formula  system  method  remark  ΔE_ads (negative means binding) [eV]
SiHMe3 adsorbed on Si(100)-(2×1), with one F on each dimer atom  adsorbed as the whole molecule, 0.85 per square nanometre  rev-vdW-DF2//r²SCAN+rVV10  not checked against measurements; at best metastable, as a reacted form is lower in r2SCAN+rVV10  -0.38